DFT results

Q: What does DD-r2SCAN + one-dimensional multiphonon theory with HSE06 coupling give for the Si-Si pair (SiHf–SiHf) in monoclinic HfO2 (net spin 0 μB at charge 0 and 1 μB at charge -1) (remark: one charge is never the lowest (negative U); one vibration describes it poorly; from an extrapolated curve; such values missed their lab check badly, and real capture can be far faster)?
A: The direct multiphonon capture cross-section at 300 K (electron capture at charge 0) is 1.4e-21 cm².

Task: estimate the r2SCAN + one-dimensional multiphonon theory with HSE06 coupling result for a C-site vacancy (VC) in zinc blende SiC (net spin 1 μB at charge +1 and 0 μB at charge 0) (remark: other routes probably dominate; depends on where the coupling is taken; such values missed their lab check badly, and real capture can be far faster).
Answer: direct multiphonon capture cross-section at 300 K (electron capture at charge +1) 3.9e-20 cm²